First-principles data

* gaseous HfCl3(OH)⁻, doublet, anion of: trichloro(hydroxo)hafnium: ωB97X-D3(BJ) largest Cl-Hf-O angle 144 degrees